## Cs<sub>4</sub>PtH<sub>4</sub> (I4/mmm, #139)
r2SCAN+rVV10 results
maximum zone-center phonon frequency without the nonanalytic correction: 1983 cm-1
strongest IR peak wavenumber: 451 cm-1
IR intensity ratio I<sub>max</sub>/ΣI: 48 %
integrated intensity of the strongest infrared band: 4712 km/mol per formula unit
summed intensity of all IR-active modes per unit volume: 39.51 km/mol per Å³

## CaCo<sub>2</sub>O<sub>4</sub> (P2<sub>1</sub>/m, #11)
r2SCAN+U results
E<sub>form</sub>: -1.88 eV per atom